Calculations on the (110) surface of RuIr2NiAl4 (space group P4mm) (8.4 Å film) with MACE-MPA-0 (machine-learned potential) yield a surface energy of 1.97 J/m2. With hybrid DFT (HSE06), we obtain for rhombohedral ordered Mg0.5Cd0.5S0.5Te0.5 (11-20) (space group R3m) (thickness t = 6.5 Å) a surface energy of 0.32 J/m2.